ωB97X-D3(BJ) gives the gas-phase formation of RhHF5 and BH2F from RhF6 and BH3 via ligand exchange (remark: a species has a lower, rearranged form) a ΔS_r(T = 298 K, P = 1 bar) of 55.7 J/(mol K) and a zero-point energy correction to the reaction enthalpy of 1.7 kJ/mol.